First-principles data

## Al(CH₃)₃Br(ads) → Al(CH₃)₂Br(ads) + CH₃(ads) on Al₃Ti(110) with Al termination
rev-vdW-DF2 results
remark: this method puts whole depositions too far uphill; an adsorbate has partly split
ΔE_rxn (species adsorbed separately): -0.34 eV

## splitting of surface-bound C₂H₂ into 2 surface-bound CH fragments on rhodium(111) with a pre-existing boron coverage of 23.8 atoms per nm², 1.01 nm² cell
rev-vdW-DF2 results
remark: not checked against measurements; the surface itself rearranges; the layer rearranges into a lower form than its reference; the layer has a lower arrangement that the search missed
ΔE_rxn (species adsorbed separately): -0.26 eV

## reaction Ti(CH3CH(CH3)O)3(NH3)* → Ti(CH3CH(CH3)O)3(NH2)* + H* on N/Ti-terminated TiN(100)
optB88-vdW//rev-vdW-DF2 results
remark: this method puts whole depositions too far uphill
ΔE_rxn (species adsorbed separately): -0.83 eV

## dissociation of adsorbed SiH₄ into adsorbed SiH₃ and H on the Si-terminated C54-TiSi₂(111) surface precovered with 4.4 CH₃CH(CH₃)O/nm², 1.36 nm² cell
r2SCAN+rVV10//rev-vdW-DF2 results
remark: not checked against measurements; the surface itself rearranges; the layer rearranges into a lower form than its reference; an adsorbed state may be short-lived; it may split as it lands; the layer has a lower arrangement that the search missed; the search may have missed a lower arrangement of the layer
ΔE_rxn (species adsorbed separately): -0.04 eV

## NH₂NH* decomposition to NH₂* and NH* over the N-terminated (101̄1) facet of epsilon-TaN
rev-vdW-DF2 results
remark: not checked against measurements
ΔE_rxn (species adsorbed separately): -2.94 eV

## Si(001)-(2×1):H at an in-plane strain of −1.5%, reaction Sn (second layer) + Si (top layer) → Sn (top layer) + Si (second layer) (direct exchange between the top two layers; the two bonded atoms swap places directly, with no adatom or vacancy to help), 2.29 nm² cell
HSE06-D3(BJ)//r2SCAN+rVV10 results
remark: not checked against measurements
energy of reaction: -0.01 eV

## cleavage of hydrogen from surface-bound CH₃N, with CH₂N and H both staying adsorbed, on RuAl(100) terminated by aluminum
optB88-vdW//rev-vdW-DF2 results
remark: not checked against measurements
ΔE_rxn (species adsorbed separately): 0.21 eV

## reaction AlH(EtCp)* → Al(EtCp)* + H* on Al/Co-terminated CoAl(110)
r2SCAN+rVV10//rev-vdW-DF2 results
remark: this method puts whole depositions too far uphill; the slab's lower magnetic state isn't used
ΔE_rxn (species adsorbed separately): -0.47 eV

## ALD surface step Ni(CH₂CHCH₂)₂* + H* → Ni(CH₂CHCH₂)* + CH₃CHCH₂* on the Ni-terminated δ-Ni₂Si(100) slab (b < a < c convention)
optB88-vdW//rev-vdW-DF2 results
remark: this method puts whole depositions too far uphill
ΔE_rxn (species adsorbed separately): -0.84 eV

## pristine W(110), reaction Mo(NtBu)2(NMe2)2 → Mo(NtBu)2(NMe2)* + NMe2* (Mo(NtBu)2(NMe2)2 = bis(tert-butylimido)bis(dimethylamido)molybdenum), 1.48 nm² cell
RPBE//r2SCAN+rVV10 results
remark: not checked against measurements
reaction energy from the separated reactants to the adsorbed products: -1.51 eV

## a-Al₂O₃ with a surface OH coverage of 7.2 per nm², reaction Ru(tmm)(CO)3 → Ru(tmm)(CO)2* + CO (Ru(tmm)(CO)3 = tricarbonyl(trimethylenemethane)ruthenium) at a full inhibitor layer of bis(dimethylamino)dimethylsilane (bound by SiMe2(NMe2)2 + H* → SiC4H12N* + C2H7N; 1.8 per nm²), less one molecule per cell,, 1.11 nm² cell
ωB97M-V//r2SCAN+rVV10 results
remark: not checked against measurements; one patch of a glass that a learned potential made; the slab has a lower form
reaction energy from the separated reactants to the adsorbed products: -0.13 eV
ΔE_rxn (separated reactants → separated products): 0.22 eV

## Si(100)-(2×1), with one H on each dimer atom, reaction Si-H* + HfCp(OMe)3 → Si-Hf(C5H5)(OMe)2* + MeOH (HfCp(OMe)3 = (cyclopentadienyl)trimethoxohafnium), 1.18 nm² cell
HSE06-D3(BJ)//r2SCAN+rVV10 results
remark: not checked against measurements
reaction energy from the separated reactants to the adsorbed products: -0.04 eV
ΔE_rxn (separated reactants → separated products): 0.23 eV
energy cost of desorbing the volatile by-product: 0.27 eV

## Al(CH₃)Cl* → AlCl* + CH₃* on Mo(111)
RPBE//rev-vdW-DF2 results
remark: this method puts whole depositions too far uphill
ΔE_rxn (species adsorbed separately): 0.03 eV

## SiH₃F* → SiH₂F* + H* on Ir(211)
optB88-vdW//rev-vdW-DF2 results
remark: not checked against measurements; a pose with a barely broken bond is lower
ΔE_rxn (species adsorbed separately): -1.73 eV

## cleavage of hydrogen from surface-bound CH₃C(CH)CH, with CH₃C(C)CH and H both staying adsorbed, on Mo₃Si(110) terminated by silicon
rev-vdW-DF2 results
remark: not checked against measurements
ΔE_rxn (species adsorbed separately): 0.27 eV

## cleavage of bromine from surface-bound AlBr₂, with AlBr and Br both staying adsorbed, on Al₃Ta(110) terminated by aluminum
r2SCAN+rVV10//rev-vdW-DF2 results
remark: this method puts whole depositions too far uphill; the surface itself rearranges
ΔE_rxn (species adsorbed separately): 0.61 eV

## CH₃CHCH₂* → CH₂CHCH₂* + H* on Ru(0001)
rev-vdW-DF2 results
remark: not checked against measurements
ΔE_rxn (species adsorbed separately): -0.39 eV

## surface reaction HCl* + O* → OH* + Cl* on the Co(0001) surface
r2SCAN+rVV10//rev-vdW-DF2 results
remark: not checked against measurements
ΔE_rxn (species adsorbed separately): -1.98 eV

## the reaction MoO2Cl2* → MoO2Cl* + Cl* on Mo/N-terminated β-Mo2N(001)
rev-vdW-DF2 results
remark: this method puts whole depositions too far uphill
ΔE_rxn (species adsorbed separately): 0.34 eV

## the reaction Al(C2H5)2(acac)* → Al(C2H5)2* + acac* on Al/Sc-terminated Al3Sc(111), acac: acetylacetonate
optB88-vdW//rev-vdW-DF2 results
remark: this method puts whole depositions too far uphill
ΔE_rxn (species adsorbed separately): -0.13 eV

## β-Si₃N₄(0001) surface with 6.0 NH₂/nm² and 6.0 NH/nm², reaction N-H* + Si(nPr)Cl3 → N-Si(nPr)Cl2* + HCl (first ligand exchange), 1.50 nm² cell
HSE06-D3(BJ)//r2SCAN+rVV10 results
remark: not checked against measurements; other bonds change too
ΔE_rxn from the separated reactants to the separated products: -0.34 eV
reaction energy ΔE, separated reactants → adsorbed products (before desorption): -1.44 eV
energy needed to release the adsorbed product into the gas phase: 1.10 eV

## Ta(110) with a terrace Cl density of 4.9 per nm², etch step *TaCl3 + *Cl → TaCl4(g) (the Ta is an adatom, and takes Cl from the terrace), 1.23 nm² cell
RPBE//r2SCAN+rVV10 results
remark: not checked against measurements; the product is barely a minimum
ΔE_rxn (to adsorbed products): 0.43 eV

## *Hf(NH)Cl₃ → *HfNCl₃ + *H on the Hf/N-terminated HfN(100) facet
rev-vdW-DF2 results
remark: this method puts whole depositions too far uphill; the program warned about an electronic state
ΔE_rxn (species adsorbed separately): 0.39 eV

## cleavage of hydrogen from surface-bound CH₃CH, with CH₃C and H both staying adsorbed, on NbSi₂(101̄2) terminated by silicon
rev-vdW-DF2 results
remark: not checked against measurements
ΔE_rxn (species adsorbed separately): -0.20 eV

## a-TiO₂ with a surface OH coverage of 4.1 per nm², reaction [C5H7O2]* + HfCl4 → Cl* + [C5H7O2]HfCl3* at a full inhibitor layer of acetylacetone (enol) (bound by Hacac + OH* → C5H7O2* + H2O; 2.0 per nm²), 1.46 nm² cell
HSE06-D3(BJ)//r2SCAN+rVV10 results
remark: not checked against measurements; one patch of a glass that a learned potential made
reaction energy from the separated reactants to the adsorbed products: -1.32 eV

## the reaction AlHI2* → AlI2* + H* on Al/Rh-terminated RhAl(110)
r2SCAN+rVV10//rev-vdW-DF2 results
remark: this method puts whole depositions too far uphill; a bond is so stretched that an adsorbate may be little more than its pieces; a pose with a barely broken bond is lower
ΔE_rxn (species adsorbed separately): -0.01 eV

## pristine Cu(111), reaction Hf(OiPr)4 → Hf(OiPr)3* + OiPr* (Hf(OiPr)4 = tetraisopropoxohafnium), 1.48 nm² cell
optB88-vdW//r2SCAN+rVV10 results
remark: not checked against measurements
reaction energy from the separated reactants to the adsorbed products: -1.40 eV

## the reaction SiCl3CH3* → SiCl2CH3* + Cl* on Si-terminated CoSi2(111)
r2SCAN+rVV10//rev-vdW-DF2 results
remark: not checked against measurements
ΔE_rxn (species adsorbed separately): -0.82 eV

## the reaction SiHOCH3* → CH3O* + SiH* on Si-terminated HfSi(210) (axes b < c < a)
RPBE//rev-vdW-DF2 results
remark: not checked against measurements
ΔE_rxn (species adsorbed separately): -0.05 eV

## glassy SiO₂, reaction Si-O + HCl → Si-Cl + H-O of one molecule with one Si-O bond, mean over 3 typical bonds
PBE0-D3(BJ) on r2SCAN+rVV10 geometries results
remark: the same calculation in r2SCAN+rVV10 missed its lab check on reaction energies; a learned potential made the glass; at some sites the attacked bond doesn't fully break
reaction energy relative to the gas-phase molecule and the pristine glass (negative = exothermic): 1.15 eV

## hexagonal La₂O₃(0001) surface with a hydroxyl density of 10.0 OH/nm², reaction HfCl4 → HfCl3* + Cl*, 1.20 nm² cell
r2SCAN+rVV10 results
remark: not checked against measurements; other bonds change too; the slab has a lower form; the surface has many forms, and lower ones may exist
reaction energy from the separated reactants to the adsorbed products: -4.13 eV

## glassy AlN, reaction Al-N + HF → Al-F + H-N of one molecule with one Al-N bond, at one 1.9 Å bond picked as typical, with the attacked Al bonded to 4 N, and the leaving N to 4 Al at angles of 112°, 116° and 121° to the bond
rev-vdW-DF2 on r2SCAN+rVV10 geometries results
remark: the same calculation in r2SCAN+rVV10 missed its lab check on reaction energies; a learned potential made the glass; other bonds change too; the search is unsure in glasses with a metal; the molecule falls apart with no barrier; the attacked bond doesn't fully break
reaction energy relative to the gas-phase molecule and the pristine glass (negative = exothermic): 0.44 eV